Computed values

When As₅In₆P [Cm] is calculated with DFT (r2SCAN), the lattice constant a is 18.69 Å, the lattice constant b is 4.299 Å, the lattice constant c is 8.599 Å, the density is 5.406 g/cm³, the mean distance to the nearest neighbour is 2.616 Å and the β of the conventional cell is 103.3 °. When IrPtTaW [Pmm2] is calculated with rSCAN, the density of states within about 0.2 eV of the Fermi level is 0.650 states/eV per atom and the mean Fermi velocity is 4.342 10⁵ m/s. We ran DFT-PBEsol on Mg₃Sb₂ [P3̄m1] (under biaxial strain of +1% in the (112̄0) plane) (remark: without LO-TO splitting) and found that its highest zone-center phonon is 243 cm-1. We ran DFT-PBEsol on ordered PbHf₀.₅Ti₀.₅O₃ [Fm3̄m] and found that its computed smallest direct gap is 2.421 eV. We ran DFT (LDA) on BSb [P6̄m2] and found that its volume is 21.7 Å³/atom. In the lab, CSi (6H, P63mc) at ambient pressure shows a band gap of 3.0 eV (300 K, indirect). When CSi [P3m1] (under 4.5 GPa) is calculated with DFT-PBE, the computed band gap is 1.75 eV. We ran DFT-PBE on ordered W₀.₈Mo₀.₂ [I4/mmm] and found that its density of states within about 0.2 eV of the Fermi level is 0.487 states/eV per atom, its Drude plasma energy (mean over directions) is 7.365 eV, its Drude plasma energy (in the basal plane) is 7.433 eV, its Drude plasma energy (along c) is 7.228 eV, its resistivity times mean free path, ρλ (mean over directions) is 8.181 10⁻¹⁶ Ω m² and its resistivity times mean free path, ρλ (in the basal plane) is 8.025 10⁻¹⁶ Ω m². We ran DFT (LDA) on HfPtSe₄ [P3̄m1] (under biaxial strain of -2.25% in the (0001) plane) and found that its computed band gap is 0.00 eV. When Cd₃Ni₄Si₃ [Pm] is calculated with DFT-PBEsol, the shortest distance from Cd to its first shell of neighbours is 2.621 Å and the longest distance from Cd to its first shell of neighbours is 3.156 Å. When Co₃FeMnNi₃ [R3̄m] (under biaxial strain of +0.75% in the (0001) plane) is calculated with MEAM (force field), the volume is 11.3 Å³/atom. We ran DFT-PBEsol on CsCl-type IrSc (remark: without LO-TO splitting) and found that its highest zone-center phonon is 214 cm-1. We ran DFT-PBEsol on ordered AlSb₀.₇₅P₀.₂₅ [P4̄3m] (in the Ga₄Sb₃P lattice) and found that its shear modulus (Hill average) is 31.83 GPa, its Young's modulus (Hill average) is 82.36 GPa, its elastic constant C11 is 95.67 GPa, its elastic constant C12 is 51.98 GPa and its elastic constant C44 is 40.96 GPa. We ran DFT (LDA) on ordered Sn₀.₄₃₇₅Si₀.₅₆₂₅ [R3m] and found that its formation energy is 0.15 eV/atom. We ran SevenNet-l3i5 (machine-learned potential) on AgAsZn [F4̄3m] and found that its formation energy is 0.02 eV/atom. When Ca2TiSbO6 [P4/mmm] is calculated with LAK (remark: doubtful: it includes the strain energy of another functional's geometry), the formation energy is -2.74 eV/atom. When CNa₆S [P6̄m2] is calculated with MACE-MPA-0 (machine-learned potential), the shear modulus (Hill average) is 5.13 GPa, the Young's modulus (Hill average) is 14.20 GPa, the elastic constant C11 is 32.38 GPa, the elastic constant C12 is 28.64 GPa, the elastic constant C13 is 10.69 GPa and the elastic constant C33 is 26.14 GPa. When C₆MoNb₃Ta₂ [P3m1] (under biaxial strain of -3% in the (112̄0) plane) is calculated with PET-OMat-S (machine-learned potential), the volume is 10.8 Å³/atom. When MoNNb [P3m1] is calculated with MACE-MPA-0 (machine-learned potential), the elastic constant C44 is 14.91 GPa, the Poisson's ratio (Hill average) is 0.440, the longitudinal speed of sound in a polycrystal is 5.809 km/s, the transverse speed of sound in a polycrystal is 1.896 km/s and the elastic Debye temperature is 275.5 K. When BaZnOS [Cmcm] is calculated with MACE-MPA-0 (machine-learned potential), the formation energy is -1.84 eV/atom. When SnSi6C [Cm] is calculated with PET-OMat-S (machine-learned potential), the volume is 18.8 Å³/atom. When a two-dimensional (2D) nanosheet of Re₃Se₅Te is calculated with DFT-PBEsol (remark: doubtful), the work function is 3.90 eV. We ran MACE-MPA-0 (machine-learned potential) on As₂In₃Sb [Imm2] ([100] axis strained uniaxially by -1%) and found that its volume is 31.7 Å³/atom. When C₂TaTi [P2/m] is calculated with DFT (r2SCAN), the volume is 10.7 Å³/atom. When C₆NbTa₅ [Pmmm] (under biaxial strain of +1.5% in the (001) plane) is calculated with RPBE, the density of states within about 0.4 eV of the Fermi level is 0.324 states/eV per atom. When ZrSiTe [P4/nmm] is calculated with DFT (LDA) (remark: doubtful: it relaxed to a cell whose proportions differ from the given one's by over 8%; without LO-TO splitting), the highest zone-center phonon is 336 cm-1. We ran MACE-MPA-0 (machine-learned potential) on Mo7CrN8 [Pmm2] (-1.2% biaxial strain in the (001) plane) and found that its volume is 9.6 Å³/atom. When TaMoRu2Co2 [Imm2] is calculated with PET-OMat-S (machine-learned potential) (remark: without LO-TO splitting), the highest zone-center phonon is 346 cm-1. We ran revPBE on L12 Cu₃Pt and found that its volume is 13.2 Å³/atom. When ordered Mg₀.₂₅Cd₀.₅Zn₀.₁₂₅Hg₀.₁₂₅Te [Imm2] (under biaxial strain of +2% in the (001) plane) is calculated with CHGNet 0.3.0 (machine-learned potential), the volume is 35.1 Å³/atom. When O₂Ti [P3₁21] is calculated with PET-OMAD-S (machine-learned potential), the energy relative to the rutile structure is 99.75 meV/atom. We ran DFT-PBE on ordered Ti₀.₈Zr₀.₂Se₂ [P3̄m1] (in the Hf₄ZrSe₁₀ lattice) (remark: doubtful) and found that its density of states within about 0.4 eV of the Fermi level is 0.306 states/eV per atom. When Cs₂I₆InLi [P4/mmm] is calculated with MACE-MPA-0 (machine-learned potential) (remark: doubtful: it relaxed to a cell whose proportions differ from the given one's by over 8%; without LO-TO splitting), the highest zone-center phonon is 166 cm-1.